DFT results

| Crystal | Case | Method | Remark | Reaction free energy at 25 °C [kJ/mol] |
|---|---|---|---|---|
| formation of SiH2F(OH) and SiH2(SiH3)2 from HF and SiH(SiH3)2(SiH2OH) in aqueous solution | undissociated molecules at 1 mol/L in pure water, no explicit solvent | DLPNO-CCSD(T)/CBS//B3LYP-D4 plus ωB97M-V/SMD solvation | checked against only a few measurements; the continuum hydrates HF too weakly | -138.9 |